Computed values

tetragonal KCo2P2 (space group I4/mmm, no. 139) / r²SCAN (remark: without LO-TO splitting) / maximum zone-center phonon frequency (no LO-TO splitting): 400 cm⁻¹